{"compound": "tetragonal Hf4Pt4TlInSb2", "space_group": "I-4, No. 82", "method": "PET-OMat-S (machine-learned potential)", "remark": "without LO-TO splitting", "ω_max(Γ) [cm-1]": 185}